DFT results

At the HSE06-D3(BJ)//r2SCAN+rVV10 level, the reaction O-Zr(C5H5)(NMe2)2* + O → O-Zr(C5H5)(NMe2)(NMeCH2)* + OH (hydrogen abstraction by a radical; following O-H* + ZrCp(NMe2)3 → O-Zr(C5H5)(NMe2)2* + HNMe2; the grafted Zr is bonded to one O of the surface) on SiO2(101) (α-cristobalite, 4.9 single silanols/nm²) (in-plane supercell area of 1.63 nm²) (remark: not checked against measurements) shows an energy of reaction ΔEr (reactants and products both separated) of -0.55 eV.

At the r2SCAN+rVV10//rev-vdW-DF2 level, the reaction Al(N(CH3)2)3Cl* → Al(N(CH3)2)3* + Cl* on Al/Cu-terminated η2-CuAl(001) (axes b < c < a) (remark: this method puts whole depositions too far uphill) shows a ΔEr (each adsorbed species calculated separately) of 0.38 eV.